First-principles data

| Formula | Space group | Method | Calculated smallest direct gap [eV] |
|---|---|---|---|
| ordered HfS1.75Se0.25 | P3m1 | GGA-PBEsol | 1.262 |